| Compound | System | Method | Remark | Ground-state QTAIM charge of C [e] | Final-state partial charge on C from Bader analysis, including the charge of the core hole [e] | Number of electrons gained by the adsorbate on core-hole formation from Bader analysis, which overestimates the charge transfer |
|---|---|---|---|---|---|---|
| amorphous SiO2 with 4.1 OH per nm² | C atom (in a molecule with no bond to the surface; bonded to 3 H and Hf) of intact adsorbed Hf(MeCp)2Me(OMe), coverage 0.69 per nm² | r²SCAN on r²SCAN+rVV10 geometries | one small patch, and a learned potential made the glass; the surface is metastable, as it has a lower form | -0.37 | -1.21 | 0.05 |